{"compound": "tetragonal PbTiO3", "space_group": "P4mm", "system": "Mn replacing Pb (MnPb)", "method": "r2SCAN meta-GGA", "remark": "this charge state isn't settled", "local moment on the Mn atom (charge 0, in its PAW sphere) [μB]": 3.23}
{"compound": "ferroelectric LiTaO3", "space_group": "R3c", "system": "Mn replacing Ta (MnTa)", "method": "r2SCAN meta-GGA", "local moment on the Mn atom (charge -3, in its PAW sphere) [μB]": 4.41}